Compound, Space group, Case, Method, Result
monoclinic HfO2, No. 14, "interstitial Mo atom, charge -1, spin 1/2, about C1 symmetry, nucleus: O with 3 Hf at 2.12 to 2.14 Å and 1 Mo at 2.14 Å, 2.14 Å from the atom with the most spin", HSE06 hybrid DFT, "¹⁷O Fermi contact term -5.30 MHz; oxygen-17 anisotropic hyperfine constant b, defined by A∥ = a + 2b -6.09 MHz; C_Q(¹⁷O) -1.87 MHz; quadrupolar asymmetry parameter η_Q 0.56; Voronoi atomic spin population ρ 0.043 electrons; atomic s spin population ρ_s (PAW sphere) 0.001 electrons"
α-quartz O2Si, No. 154, "defect pair of the O self-interstitial and the O self-interstitial, charge 0, spin 1, about C1 symmetry, nucleus: O with 2 Si at 1.61 to 1.62 Å, 3.2 Å from the atom with the most spin", DD-PBE0 on HSE06 geometries, "¹⁷O Fermi contact term -1.17 MHz; oxygen-17 anisotropic hyperfine constant b, defined by A∥ = a + 2b -0.88 MHz; C_Q(¹⁷O) -5.69 MHz; Voronoi atomic spin population ρ 0.006 electrons"
alpha-Al2O3, R-3c, "interstitial Fe, charge 0, spin 1, about S6 symmetry, nucleus: O with 4 Al at 1.85 to 2.05 Å and 1 Fe at 2.13 Å, 2.13 Å from the atom with the most spin, mean of 6 alike", DD-PBE0 on HSE06 geometries, "¹⁷O Fermi contact term -17.1 MHz; oxygen-17 anisotropic hyperfine constant b, defined by A∥ = a + 2b -3.09 MHz; Voronoi atomic spin population ρ 0.018 electrons"
GaInO4Zn, No. 10, "Ga-site Cr, Ga and Zn ordered in rows, charge +2, spin 1/2, about Cs symmetry, nucleus: O with 1 Cr at 1.63 Å and 2 Zn at 2.16 Å, 1.63 Å from the atom with the most spin", HSE06 hybrid DFT, "¹⁷O Fermi contact term 7.96 MHz; oxygen-17 anisotropic hyperfine constant b, defined by A∥ = a + 2b 6.94 MHz; C_Q(¹⁷O) -1.94 MHz; quadrupolar asymmetry parameter η_Q 0.33; Voronoi atomic spin population ρ -0.101 electrons; atomic s spin population ρ_s (PAW sphere) -0.002 electrons"